Computed values

SnMgO2 in P21/m, -0.5% biaxial strain in the (001) plane / DFT (PBEsol) / longest distance from Sn to its first shell of neighbours: 2.266 Å / strain normal to the (001) plane: 0.312 %
fcc Mg / DFT (PBEsol) / elastic constant C44: 25.58 GPa / Poisson's ratio (Hill average): 0.313 / longitudinal speed of sound in a polycrystal: 5.719 km/s / transverse speed of sound in a polycrystal: 2.983 km/s / elastic Debye temperature: 351.2 K [measured: Mg (A3, P63/mmc): Poisson's ratio = 0.291 (298 K); Mg (P63/mmc): longitudinal speed of sound = 5.78 km/s (polycrystal, 293 K), transverse speed of sound = 3 km/s; Mg (phase not stated): Debye temperature = 400 K (low temperature limit)]
rutile CrO$_{2}$, (110) biaxial strain, ε = -1.6% / DFT (PBE) / density of states within about 0.2 eV of the Fermi level: 0.222 states/eV per atom / spin polarisation near the Fermi level: 100 % / largest spin moment on one atom: 2.240 μB
SnGeC4 in P3m1 / r2SCAN meta-GGA / lowest optical phonon at the zone centre (negative if imaginary): 89.35 cm⁻¹